Simulation summary

rev-vdW-DF2 gives CHCHCHCCHCHO adsorbed on the Ir(111) surface (remark: this method missed its lab check) a formation energy (against CH4(g), H2O(g) and H2(g)) of 5.58 eV.
ωB97M(2)//PBE0-D3(BJ) gives the gas-phase reaction [Zn(iBu)2]2 → 2 Zn(iBu)2 (remark: not checked against measurements; the dimer is a loose pair) a dissociation enthalpy at 298 K of 21.2 kJ/mol.
r²SCAN+rVV10 gives the reaction GeH4(g) → GeH3* + H* (dissociative adsorption; GeH3 goes to the Ga atom and H to the N atom) at two bonded surface atoms (bare Ga and bare N) on clean GaN(11-20) (1.14 nm² cell) (remark: not checked against measurements) an adsorption energy before reaction (negative if bound) of -0.56 eV and a reaction energy (from the separated reactants to the product) of -1.75 eV.
transition-state theory on r²SCAN+rVV10 predicts that bis(diethylamino)silane adsorbed on a full inhibitor layer of (dimethylamino)trimethylsilane (bound by SiMe3(NMe2) → SiC5H14N* + ½ H2; 2.0 per nm²) on Mo(110) (clean surface) (A = 1.54 nm², P = 10 Pa) (remark: not checked against measurements; with estimated vibrations) has a log10 of the equilibrium fractional coverage by the intact molecule, ignoring reactions (250 °C) of -10.0.